We ran DFT-HSE06 on the nitrogen–vacancy complex (N$_{\mathrm{C}}$–V$_{\mathrm{Si}}$) in 4H-carborundum (4H polytype, charge 0, spin 3/2, on the hexagonal site of C and the quasi-cubic site of Si, about Cs symmetry, nucleus: C with 4 Si at 1.88 to 1.91 Å, 2.92 Å from the atom with the most spin, mean of 2 alike) (remark: a state with opposed spins is lower; not HSE06's ground state) and found that its carbon-13 contact hyperfine coupling is 7.05 MHz, its dipolar ¹³C hyperfine coupling constant T (A∥ = a$_{iso}$ + 2T) is 1.60 MHz, its Voronoi spin population of the atom is 0.043 electrons, its s-projected spin magnetization within the atom's PAW sphere is 0.004 electrons and its site-projected net spin of p character (PAW sphere) is 0.024 electrons.